compound	case	theory	remark	result
clean gold (111) surface	ordered monolayer of the thiol C6H5F9S (R-SH → RS* + ½ H2, R = 1H,1H,2H,2H-perfluorohexyl), packing density 3.43 molecules/nm², 1 per supercell	rev-vdW-DF2	this kind of calculation missed its lab check; without the metal adatoms that real thiolates bind; such changes were mostly too negative; without the herringbone reconstruction	change in work function on coating 0.20 eV
pristine (110) surface of rutile TiO2	ordered monolayer of the alcohol C10H5F17O (R-OH → RO* + H*, R = 1H,1H,2H,2H-perfluorodecyl, H* on a surface anion), packing density 2.61 molecules/nm², 1 per supercell	optB88-vdW on rev-vdW-DF2 geometries	this kind of calculation missed its lab check; sensitive to the slab's thickness; such changes were mostly too negative	change in work function on coating (the step in the vacuum level, with no band bending) -0.49 eV
bare AlN(10-10)	ordered monolayer of the alcohol C18H38O (R-OH → RO* + H*, R = octadecyl, H* on a surface anion), 4.32 molecules per nm², 2 per cell	rev-vdW-DF2	this kind of calculation missed its lab check; such changes were mostly too negative	change in work function on coating (the step in the vacuum level, with no band bending) -0.23 eV
adsorbate-free RuAl(110)	ordered monolayer of the alcohol C12H26O (R-OH → RO* + ½ H2, R = dodecyl), packing density 3.99 molecules/nm², 1 per supercell	r2SCAN+rVV10 on rev-vdW-DF2 geometries	this kind of calculation missed its lab check; r2SCAN+rVV10's magnetism here may be an artefact; such changes were mostly too negative	change in work function on coating -1.99 eV
β-Si3N4(0001) terminated with 6.0 OH nm⁻² and 6.0 NH nm⁻²	ordered monolayer of the silanetriol C11H24O3Si (O-H* + R-Si(OH)3 → O-Si(OH)2R* + H2O, R = undec-10-enyl), packing density 4 molecules/nm², 2 per supercell	r2SCAN+rVV10 on rev-vdW-DF2 geometries	this kind of calculation missed its lab check; such changes were mostly too negative; the silanes aren't cross-linked	change in work function on coating (the step in the vacuum level, with no band bending) -1.21 eV
clean silver (111) surface	ordered monolayer of the phosphonic acid C11H25O4P (R-PO(OH)2 → RPO3H* + ½ H2, R = 11-hydroxyundecyl), packing density 3.97 molecules/nm², 2 per supercell	optB88-vdW on rev-vdW-DF2 geometries	this kind of calculation missed its lab check; such changes were mostly too negative; noisy by about 0.05 eV	change in work function on coating 0.17 eV
bare Cu(100)	ordered monolayer of the thiol C6H5F9S (R-SH → RS* + ½ H2, R = 1H,1H,2H,2H-perfluorohexyl), 2.25 molecules per nm², 1 per cell	optB88-vdW on rev-vdW-DF2 geometries	this kind of calculation missed its lab check; without the metal adatoms that real thiolates bind; such changes were mostly too negative; noisy by about 0.05 eV	change in work function on coating -0.60 eV
bare tetragonal SrTiO3(001), SrO-ended	ordered monolayer of the sulfonic acid C12H26O3S (R-SO3H → RSO3* + H*, R = dodecyl, H* on a surface anion), packing density 4.95 molecules/nm², 3 per supercell	BEEF-vdW on rev-vdW-DF2 geometries	this kind of calculation missed its lab check; such changes were mostly too negative	change in work function on coating (the step in the vacuum level, with no band bending) 2.16 eV
pristine (-111) facet of monoclinic-phase ZrO2	ordered monolayer of the phosphonic acid C11H25O4P (R-PO(OH)2 → RPO3H* + H*, R = 11-hydroxyundecyl, H* on a surface anion), packing density 4.51 molecules/nm², 2 per supercell	optB88-vdW on rev-vdW-DF2 geometries	this kind of calculation missed its lab check; such changes were mostly too negative; a proton has passed between the heads, so the equation gives their average form	change in work function on coating (the step in the vacuum level, with no band bending) -0.80 eV
alpha-phase Al2O3 with a clean exposed (1-102) plane	ordered monolayer of the alcohol C10H5F17O (R-OH → RO* + H*, R = 1H,1H,2H,2H-perfluorodecyl, H* on a surface anion), packing density 2.74 molecules/nm², 2 per supercell	optB88-vdW on rev-vdW-DF2 geometries	this kind of calculation missed its lab check; such changes were mostly too negative	change in work function on coating (the step in the vacuum level, with no band bending) 0.29 eV
bare Rh(111)	ordered monolayer of the thiol C2H6S (R-SH → RS* + ½ H2, R = ethyl), 5.36 molecules per nm², 1 per cell	r2SCAN+rVV10 on rev-vdW-DF2 geometries	this kind of calculation missed its lab check; such changes were mostly too negative	change in work function on coating -1.82 eV
clean platinum (111) surface	ordered monolayer of the amine C8H19N (R-NH2 → RNH2*, R = octyl), packing density 3.75 molecules/nm², 1 per supercell	BEEF-vdW on rev-vdW-DF2 geometries	this kind of calculation missed its lab check; such changes were mostly too negative	change in work function on coating -3.09 eV
bare W(110)	ordered monolayer of the carboxylic acid C19H38O2 (R-COOH → RCOO* + ½ H2, R = octadecyl), 4.72 molecules per nm², 1 per cell	r2SCAN+rVV10 on rev-vdW-DF2 geometries	this kind of calculation missed its lab check; such changes were mostly too negative; a carboxylate has bent over, and binds through its carbon too	change in work function on coating -1.29 eV
clean nickel (111) surface	ordered monolayer of the thiol C18H38S (R-SH → RS* + ½ H2, R = octadecyl), packing density 5.5 molecules/nm², 2 per supercell	optB88-vdW on rev-vdW-DF2 geometries	this kind of calculation missed its lab check; such changes were mostly too negative; noisy by about 0.05 eV	change in work function on coating -1.81 eV